Computed values

Compound & Symmetry & System & Theory & Remark & Result & observed \\
\hline
O11 Sr4 Zr4 & Amm2 & - & DFT-LDA & doubtful: it includes the strain energy of another functional's geometry & ΔH$_{f}$ -3.49 eV atom⁻¹ & - \\
Cs2 Cu2 Te4 Zr1 & P1 & - & r2SCAN meta-GGA & doubtful & m$_{e}$* 1.52 m0 & - \\
Mg1 Nd1 O1 P1 & R$\bar{3}$m & biaxially strained by -0.8% in the (11$\bar{2}$0) plane & HSE06 hybrid DFT & - & net magnetization 0.75 Bohr magnetons per atom & - \\
Co1 Cu1 Ni2 Pt4 & P4mm & - & DFT (PBEsol) & - & C13 197.7 GPa; C33 309.2 GPa; C44 130.4 GPa; largest atomic spin magnetic moment 1.940 μ_B; polycrystalline Poisson's ratio ν (Hill average) 0.316; aggregate compressional wave velocity V$_{P}$ 4.851 km/s & - \\
Bi1 Cs1 H1 In1 & P3m1 & - & DFT (PBEsol) & - & wavenumber of the lowest-lying optical phonon at the Brillouin zone centre (negative if imaginary) 53.37 cm-1; lowest photon energy hν with α ≥ 10 μm⁻¹ 1.495 eV; power reflection coefficient at 589 nm 37.74 %; real refractive index (589 nm) 3.775; extinction coefficient at 589 nm 1.204; real refractive index (193 nm) 0.607 & - \\
rhombohedral Bi & - & +2% (10$\bar{1}$0) biaxial strain, out-of-plane dimension fixed & r2SCAN meta-GGA & - & mean distance to the closest neighbouring atom 3.082 Å; smallest first-neighbour distance of bismuth 3.082 Å; longest center-to-vertex distance in the Bi coordination polyhedron 3.731 Å & - \\
MgC2 & P42/mnm & +1.6% biaxial strain in the (001) plane, other dimensions held & HSE06+BSE & - & ground-state direct-exciton binding energy 0.461 eV; energy of the first bright exciton 3.805 eV; power reflection coefficient at 589 nm 12.46 %; real refractive index (589 nm) 2.091 & - \\
Bi1 Co1 Rh2 & I4/mmm & ↑↑↓ & DFT-LDA & - & near-Fermi-level density of states (DOS, window half-width ≈ 0.4 eV) 1.109 states/eV per atom; spin polarisation in the vicinity of the Fermi level -13.09 %; largest atomic spin magnetic moment 1.497 μ_B; energy referenced to the solution from a parallel initial spin alignment 57.12 meV per Co atom & - \\
CdSn2HgSe4 & P2/m & on the lattice of MgSn2HgSe4 & HSE06 hybrid DFT & - & calculated band gap 0.00 eV & - \\
TiHfN2 & R-3m & - & r2SCAN meta-GGA & - & V/N 10.6 Å^3/atom & - \\
CaGa4O7 & C2/c & +2.4% uniaxial strain along [100] & r2SCAN meta-GGA & doubtful & harmonic average of the effective mass of holes over crystal directions 1.769 m0 & - \\
SnCl2F & I4/mmm & on the lattice of PbCl2F & HSE06 hybrid DFT & - & calculated band gap 2.67 eV & - \\
Fe1 Mn1 Ti2 & Pm$\bar{3}$m & - & DFT (PBEsol) & - & near-Fermi-level density of states (DOS, window half-width ≈ 0.4 eV) 0.808 states/eV per atom; spin polarisation in the vicinity of the Fermi level -25.36 %; shear modulus (VRH average) 87.87 GPa; E$_{Hill}$ 229.8 GPa; largest atomic spin magnetic moment 0.772 μ_B; MAE (positive for easy axis) 0.000 meV atom⁻¹ & - \\
C$_{4}$H$_{7}$BrINTe$_{2}$ & Cc & - & ωB97X & - & calculated band gap 7.28 eV & - \\
Cs2 N4 Ti1 W1 & I$\bar{4}$ & - & r2SCAN+SOC & doubtful & harmonic average of the effective mass of holes over crystal directions 0.599 m0 & - \\
S1 Sr1 & Pm$\bar{3}$m & - & DFT (PBEsol) & - & calculated band gap 1.58 eV & S1 Sr1 (face-centred cubic, Fm-3m): band gap 4.3 eV \\
Pt1 S4 Ta3 Te4 & R3m & - & r2SCAN meta-GGA & - & ΔH$_{f}$ -0.67 eV atom⁻¹ & - \\
O6 Ta3 Zr1 & R$\bar{3}$ & - & EV93 & - & m$_{e}$* 2.66 m0 & - \\
Mg1 Ni4 Si3 Y2 & P$\bar{4}$m2 & biaxially strained by +0.5% in the (110) plane & DFT (PBEsol) & - & near-Fermi-level density of states (DOS, window half-width ≈ 0.2 eV) 0.663 states/eV per atom; energy relative to the unstrained structure 0.454 meV atom⁻¹; ⟨σ$_{∥}$⟩ (tension positive) 0.982 GPa & - \\
Ca1 Pt1 Si3 & Cmmm & - & DFT (PBEsol) & - & calculated band gap 0.00 eV & Ca1 Pt1 Si3 (BaNiSn3 type): band gap 0 eV (a metal, no gap) \\
Mg1 O6 Sb2 & C2/m & - & r2SCAN meta-GGA & - & Sb-site bond length averaged over the 5 nearest neighbours 1.969 Å & - \\
ordered GaTe$_{0.25}$Se$_{0.75}$ & Cm & [010] axis strained uniaxially by +0.8% & rev-vdW-DF2 & - & V/N 26.7 Å^3/atom & - \\
Ag1 Ga5 In1 & P4/mmm & biaxially strained by -2.4% in the (110) plane & HSEsol+SOC & - & near-Fermi-level density of states (DOS, window half-width ≈ 0.2 eV) 0.261 states/eV per atom; energy relative to the unstrained structure 1.840 meV atom⁻¹; ⟨σ$_{∥}$⟩ (tension positive) -0.731 GPa & - \\
Rb1 S1 Sc1 Se1 & R3m & - & r2SCAN meta-GGA & - & m$_{e}$* 0.68 m0 & - \\